Computed values

1. single Al adatom at an Cu-substituted A-type step of Al(111), with every second edge atom replaced by Cu: r²SCAN+rVV10 (remark: the added element's arrangement is assumed) distance to the nearest Cu atom (at the step's foot) 2.60 Å, magnitude of its Hirshfeld spin moment (at the step's foot) 0.00 μB
2. single Co adatom on Cu(111) with 0.25 ML Ge substituted into the top layer: r²SCAN+rVV10 (remark: the added element's arrangement is assumed) distance to the nearest Cu atom (at its lowest site) 2.35 Å, height above the clean surface's outermost atom (at its lowest site) 1.62 Å, Bader charge (at its lowest site) 0.23 e, magnitude of its Hirshfeld spin moment (at its lowest site) 2.04 μB